{"formula": "KSrNb2O6", "sg": "P4/mmm", "xc": "r²SCAN", "energy relative to competing phases [meV per atom]": -19, "total DOS at the Fermi energy [per eV per atom]": 0.19}
{"formula": "BeSiSb2", "sg": "I-42d", "xc": "r2SCAN+rVV10", "remark": "with spin-orbit coupling", "energy relative to competing phases [meV per atom]": 41}
{"formula": "LaC2IO6", "sg": "C2/c", "xc": "r2SCAN+rVV10", "energy relative to competing phases [meV per atom]": 101, "cohesive energy of the solid [eV/atom]": 5.68}
{"formula": "CaPr2Te4", "sg": "I-42d", "xc": "r2SCAN+rVV10", "remark": "with spin-orbit coupling", "energy relative to competing phases [meV per atom]": 31}
{"formula": "PtAsS", "sg": "Pca21", "xc": "r²SCAN", "remark": "with spin-orbit coupling", "energy relative to competing phases [meV per atom]": 95}
{"formula": "La16Bi15InO48", "sg": "R3", "xc": "B3LYP", "remark": "with spin-orbit coupling", "energy relative to competing phases [meV per atom]": 110}
{"formula": "Lu7Bi8ZrO32", "sg": "I222", "xc": "B3LYP", "remark": "with spin-orbit coupling", "energy relative to competing phases [meV per atom]": 91}
{"formula": "HgAs2", "sg": "P-3m1", "xc": "r2SCAN+D4", "remark": "with spin-orbit coupling", "energy relative to competing phases [meV per atom]": 45}
{"formula": "Bi2SeS2", "sg": "R-3m", "xc": "r²SCAN", "remark": "with spin-orbit coupling", "energy relative to competing phases [meV per atom]": 46}
{"formula": "Li6Bi2O7", "sg": "P21/c", "xc": "r²SCAN", "remark": "with spin-orbit coupling", "energy relative to competing phases [meV per atom]": 54}
{"formula": "AgCuZnSnTe4", "sg": "I-4", "xc": "r²SCAN", "energy relative to competing phases [meV per atom]": 5}
{"formula": "BiScO3", "sg": "R3c", "xc": "r²SCAN", "remark": "with spin-orbit coupling", "energy relative to competing phases [meV per atom]": 32}
{"formula": "Pb15Zr16NbO48", "sg": "P1", "xc": "r²SCAN", "remark": "with spin-orbit coupling", "energy relative to competing phases [meV per atom]": 121}
{"formula": "Ta4N5", "sg": "I4/m", "xc": "r²SCAN", "remark": "with spin-orbit coupling", "energy relative to competing phases [meV per atom]": 51}
{"formula": "MnCdBi", "sg": "P4/nmm", "xc": "r²SCAN", "remark": "with spin-orbit coupling", "energy relative to competing phases [meV per atom]": 55}
{"formula": "La2Ni9Sb", "sg": "Cmmm", "xc": "r²SCAN", "remark": "with spin-orbit coupling", "energy relative to competing phases [meV per atom]": 71}